Crystal & Symmetry & Case & Method & Remark & Result \\
\hline
PdAgF4 & - & (100) film, about 11 Å thick ({110} on the underlying tetragonal axes), with Br for the outermost F & r2SCAN & - & density of states N(E) averaged over approximately E$_{F}$ ± 0.2 eV 0.413 states/eV per atom \\
Ti$_{6}$Ni$_{7}$ & R$\bar{3}$m, #166 & (10$\bar{1}$1)-oriented surface, t$_{film}$ = 12.1 Å & HSE06 & - & density of states N(E) averaged over approximately E$_{F}$ ± 0.2 eV 0.736 states/eV per atom \\
HfTaS2Se2 & Cm & two-dimensional crystal, 2-layer stack & rVV10 & - & density of states N(E) averaged over approximately E$_{F}$ ± 0.2 eV 0.403 states/eV per atom \\
WMo$_{2}$Ge$_{4}$Si$_{2}$ & Fmm2, #42 & (010)-oriented surface, t$_{film}$ = 12.1 Å & HSE06 & - & density of states N(E) averaged over approximately E$_{F}$ ± 0.2 eV 0.267 states/eV per atom \\
Ta2WMo6 & C2/m & - & OFR2 & - & density of states N(E) averaged over approximately E$_{F}$ ± 0.2 eV 0.494 states/eV per atom \\
WFe$_{2}$Ni & I$\bar{4}$m2, #119 & (100)-oriented surface, t$_{film}$ = 7.2 Å & HSEsol & - & density of states N(E) averaged over approximately E$_{F}$ ± 0.2 eV 0.340 states/eV per atom; electron spin polarization in an energy window around E$_{F}$ -37.94 %; maximum local spin moment 3.344 μ_B \\
Pd3InSn & C2/m & (100) surface, 19.4 Å film & HSE06 & - & density of states N(E) averaged over approximately E$_{F}$ ± 0.2 eV 0.266 states/eV per atom \\
Pt$_{2}$Te & P6$_{3}$/mmc, #194 & (0001)-oriented surface, t$_{film}$ = 17.4 Å & r2SCAN & - & density of states N(E) averaged over approximately E$_{F}$ ± 0.2 eV 0.354 states/eV per atom \\
TiTa2Nb2 & C2/m & - & r2SCAN & - & density of states N(E) averaged over approximately E$_{F}$ ± 0.2 eV 1.432 states/eV per atom \\
Ca$_{4}$ZrPd$_{5}$ & - & (110)-oriented film, film thickness ~10 Å, {110}-oriented with respect to the parent cubic axes & PBEsol & doubtful & density of states N(E) averaged over approximately E$_{F}$ ± 0.2 eV 0.534 states/eV per atom \\
Fe$_{2}$Pd$_{3}$Ni & C2/m, #12 & (100)-oriented surface, t$_{film}$ = 11.8 Å & r2SCAN & - & density of states N(E) averaged over approximately E$_{F}$ ± 0.2 eV 0.628 states/eV per atom; electron spin polarization in an energy window around E$_{F}$ -66.14 %; maximum local spin moment 3.527 μ_B \\
PtNi$_{5}$ & P4/mmm, #123 & (110)-oriented surface, t$_{film}$ = 3.6 Å & PBEsol & - & density of states N(E) averaged over approximately E$_{F}$ ± 0.2 eV 1.708 states/eV per atom; electron spin polarization in an energy window around E$_{F}$ -72.68 %; maximum local spin moment 0.778 μ_B \\
RuPd5GeSi2 & Amm2 & (110) surface, 6.9 Å film & PBEsol & - & density of states N(E) averaged over approximately E$_{F}$ ± 0.2 eV 0.499 states/eV per atom \\
Au3Ga2Al & - & (001) film, about 10 Å thick ({001} on the underlying tetragonal axes), with Pt for the outermost Au & HSE12 & - & density of states N(E) averaged over approximately E$_{F}$ ± 0.2 eV 0.260 states/eV per atom \\
HfTiN & P3m1 & (11-20) surface, 12.4 Å film & HSEsol & - & density of states N(E) averaged over approximately E$_{F}$ ± 0.2 eV 0.434 states/eV per atom \\
TaNb$_{3}$C$_{2}$ & Pmn2$_{1}$, #31 & (010)-oriented surface, t$_{film}$ = 10.9 Å & r2SCAN & - & density of states N(E) averaged over approximately E$_{F}$ ± 0.2 eV 0.556 states/eV per atom \\
PdNiSn$_{2}$ & P$\bar{3}$m1, #164 & (10$\bar{1}$0)-oriented surface, t$_{film}$ = 13.9 Å & PBEsol & - & density of states N(E) averaged over approximately E$_{F}$ ± 0.2 eV 0.521 states/eV per atom \\
MnCoGe & P$\bar{6}$2m, #189 & (10$\bar{1}$0)-oriented surface, t$_{film}$ = 15.8 Å & r2SCAN & - & density of states N(E) averaged over approximately E$_{F}$ ± 0.2 eV 0.251 states/eV per atom; electron spin polarization in an energy window around E$_{F}$ 24.02 %; maximum local spin moment 3.996 μ_B \\
HfZr$_{2}$TiN$_{4}$ & P4mm, #99 & - & MS-PBEl & - & density of states N(E) averaged over approximately E$_{F}$ ± 0.2 eV 0.358 states/eV per atom \\
AgCuZn$_{2}$ & I$\bar{4}$m2, #119 & (100)-oriented surface, t$_{film}$ = 7.4 Å & PBEsol & - & density of states N(E) averaged over approximately E$_{F}$ ± 0.2 eV 0.304 states/eV per atom \\
NbPd$_{2}$ & I4/mmm, #139 & (110)-oriented surface, t$_{film}$ = 9.4 Å & r2SCAN & - & density of states N(E) averaged over approximately E$_{F}$ ± 0.2 eV 0.725 states/eV per atom \\
PtB & P$\bar{3}$m1, #164 & (11$\bar{2}$0)-oriented surface, t$_{film}$ = 6.1 Å & HSE06 & - & density of states N(E) averaged over approximately E$_{F}$ ± 0.2 eV 0.182 states/eV per atom \\
Rh6CuAl5 & Cmmm & (010) surface, 18.8 Å film & SOGGA & - & density of states N(E) averaged over approximately E$_{F}$ ± 0.2 eV 0.386 states/eV per atom \\
BaAg$_{2}$Zn$_{2}$ & I4/mmm, #139 & (100)-oriented surface, t$_{film}$ = 9.4 Å & WC & - & density of states N(E) averaged over approximately E$_{F}$ ± 0.2 eV 0.418 states/eV per atom \\
Ti3AuAl2 & P4/mmm & (110) surface, 4.0 Å film & HSE06 & - & density of states N(E) averaged over approximately E$_{F}$ ± 0.2 eV 0.942 states/eV per atom \\
MgY$_{2}$Ag & P4/mmm, #123 & (110)-oriented surface, t$_{film}$ = 10.4 Å & r²SCAN+SOC & - & density of states N(E) averaged over approximately E$_{F}$ ± 0.2 eV 0.989 states/eV per atom \\
Ta3WMo8 & Immm & (001) surface, 9.5 Å film & PBEsol & - & density of states N(E) averaged over approximately E$_{F}$ ± 0.2 eV 0.937 states/eV per atom \\
MgNi$_{2}$P$_{2}$ & I4/mmm, #139 & (100)-oriented surface, t$_{film}$ = 11.5 Å & HSE06 & - & density of states N(E) averaged over approximately E$_{F}$ ± 0.2 eV 0.291 states/eV per atom \\
Y$_{4}$Au$_{3}$Zn & P4/mmm, #123 & (110)-oriented surface, t$_{film}$ = 12.6 Å & r²SCAN+SOC & - & density of states N(E) averaged over approximately E$_{F}$ ± 0.2 eV 0.689 states/eV per atom \\
Zr$_{2}$Ta$_{3}$Si$_{4}$ & P2$_{1}$/c, #14 & (010)-oriented surface, t$_{film}$ = 6.8 Å & PBEsol & - & density of states N(E) averaged over approximately E$_{F}$ ± 0.2 eV 0.706 states/eV per atom \\
InAl$_{2}$C & P6$_{3}$/mmc, #194 & (10$\bar{1}$0)-oriented surface, t$_{film}$ = 13.5 Å & HISS & - & density of states N(E) averaged over approximately E$_{F}$ ± 0.2 eV 0.181 states/eV per atom \\
Y4SiSe3 & I4/mmm & (100) surface, 11.4 Å film & SG4 & - & density of states N(E) averaged over approximately E$_{F}$ ± 0.2 eV 0.321 states/eV per atom \\